Simulation summary

HSE gives the (100) surface of Ni3GeSe4 (I-42m) (10.7 Å film) (remark: doubtful: it includes the strain energy of another functional's geometry) a surface energy σ of 0.5 J m⁻².
LDA predicts that cubic YbPt3 (Pm-3m, no. 221) has a density of states N(E) averaged over approximately E_F ± 0.4 eV of 0.736 states/eV per atom.
LDA gives a neutral Ar interstitial in CsTiO6I (P312) (27-atom cell, from the pure elements) (remark: doubtful: it includes the strain energy of another functional's geometry) a ΔE_f of 0.4 eV.
r²SCAN predicts that a tetragonal Fe3Al(100) slab (I4/mmm, no. 139) (8.0 Å film) has a net magnetization of 1.9 μB/atom.